Calculated properties

We ran r2SCAN meta-GGA on Hf4TaN4(0 0 1) surface (space group I4/m) and found that its electron work function is 2.9 eV.